Compound; Space group; Functional; Cell volume per atom [Å^3/atom]
CdZnIn4O8; R3m, #160; AM05; 14